Calculated properties

the conversion of adsorbed CH3OH to adsorbed CH2OH plus adsorbed hydrogen on Ru(10-15) covered beforehand by 1.2 DMBD per nm² (1.69 nm² cell, dmbd: 2,3-dimethylbutadiene) was studied in RPBE//rev-vdW-DF2 (remark: the clean surface's cell may differ in width), where its ΔE_TS relative to the clean surface (gas-phase reference for both) equals 0.08 eV.
Within rev-vdW-DF2, the reaction Mo(C6H6)2* → Mo(cyclo[CCHCHCHCHCH])(C6H6)* + H* on Mo(321) precovered with 10.8 H per nm² (1.67 nm² cell) (remark: this method missed its lab check on clean surfaces' barriers; the clean surface was searched harder than the layer; it binds differently on the clean surface) is found to have a ΔE_TS relative to the clean surface (gas-phase reference for both) of 2.17 eV.
Within optB88-vdW//rev-vdW-DF2, the reaction Ir(MeCp)(cod)* → Ir(MeCp)* + cod* on Ir(111) precovered with 5.6 CO per nm² (1.61 nm² cell, cod: 1,5-cyclooctadiene) (remark: the same calculation in rev-vdW-DF2 missed its lab check on clean surfaces' barriers; a lower path, on which other bonds change too, may exist; DFT didn't follow the whole path; the clean surface's value is doubtful) is found to have a ΔE_TS relative to the clean surface (gas-phase reference for both) of 0.23 eV.
HCOOH* → HCOO* + H* on EtCp-precovered Rh(111) (1.9 EtCp/nm²) (1.57 nm² cell) was studied in rev-vdW-DF2 (remark: this method missed its lab check on clean surfaces' barriers; the clean surface's cell may differ in width), where its ΔE_TS relative to the clean surface (gas-phase reference for both) equals -0.17 eV.